Calculated properties

| Formula | Symmetry | Case | Theory | Remark | Surface energy [J/m²] |
|---|---|---|---|---|---|
| Ti2Co2Pd (101) | P4/mbm | 6.6 Å slab | MACE-MPA-0 (machine-learned potential) | - | 2.16 |
| FePdSb4 (010) | P21/c | 6.4 Å slab | GGA-PBEsol | doubtful: the cells may differ in a second way, such as a distortion that only some of them made, so their differences needn't come from the stated change | 0.79 |
| BaSr3Sb2O | I4mm | (100) surface, 12.4 Å film | r2SCAN+D4 | doubtful: it includes the strain energy of another functional's geometry | 0.86 |
| YNi4ZnSn2 (11-20) | R-3m | 6.3 Å slab | r²SCAN | - | 1.39 |
| TiV5 (100) | Cmmm | 10.8 Å slab | optB88-vdW | doubtful: it includes the strain energy of another functional's geometry | 2.51 |
| RuNiCuAl2 (100) | I4mm | 8.9 Å slab | LDA | doubtful: it includes the strain energy of another functional's geometry | 2.62 |
| Au2CuSn4 | C2/m | (110) surface, 11.6 Å film | GGA-PBEsol | - | 0.81 |
| TiTaO4 | P2/c | (010) surface, 5.6 Å film | HSE06 | doubtful: it includes the strain energy of another functional's geometry | 0.80 |
| Mg5Ga2 | C2/c | (001) surface, 11.3 Å film | GGA-PBEsol | - | 0.83 |
| Pt2Ni5Ga2 | C2/m | (110) surface, 10.1 Å film | HSE06 | doubtful: it includes the strain energy of another functional's geometry | 2.07 |
| RuWO5 (100) | Pmma | 9.6 Å slab | GGA-PBEsol | - | 0.96 |
| orthorhombic Cr2B (010) | - | 3.6 Å slab | r2SCAN+rVV10 | doubtful: it includes the strain energy of another functional's geometry | 3.89 |